At the PBEsol level, Au2BaC6CdN6 [#1] shows a V/N of 19.8 Å³/atom.